The initial uptake of (tert-butylimido)tris(dimethylamido)tantalum with no inhibitor on bare W(110) versus amorphous Si3N4 with 4.3 NH2 and 4.3 NH per nm² (precursor at 10 Pa) was studied in transition-state theory on optB88-vdW//r2SCAN+rVV10 (no better than guessing on published processes) (remark: r2SCAN+rVV10 missed its lab check on sticking probabilities; first steps on ideal surfaces, not a film's selectivity; one patch of a glass that a learned potential made; the slab has a lower form; this approach missed its lab check on selectivity; uptake on W(110) may be too high), where its log10 of the uptake rate on W(110) over that on Si3N4 (150 °C) equals 0.0, its log10 of the uptake rate on W(110) over that on Si3N4 (250 °C) equals 0.8 and its log10 of the uptake rate on W(110) over that on Si3N4 (350 °C) equals 1.9.